Li3Sb (Pm-3m), Li_Sb×, cell size N_atoms = 32 by r2SCAN -> density of states within about 0.4 eV of the Fermi energy 0.239 states/eV per atom
AlIr, slab cut parallel to the (110) plane, t ≈ 11 Å, outermost Al atoms replaced with Pt by PBE (remark: doubtful) -> density of states within about 0.2 eV of the Fermi energy 0.544 states/eV per atom
PbSnGe2 (P3m1) by PBE -> ΔE_f 0.16 eV/atom
cubic BaF2, V_F×, 24-atom host supercell, Ba-rich regime by PBEsol+D3 (remark: doubtful: it includes the strain energy of another functional's geometry) -> defect formation energy 0.89 eV